DFT results

Sb migration by the interstitial mechanism in NbN in P-6m2 was studied in optB86b-vdW on r2SCAN geometries (remark: not checked against measurements), where its true interstitial energy above the ground-state configuration on a host lattice site equals 2.07 eV.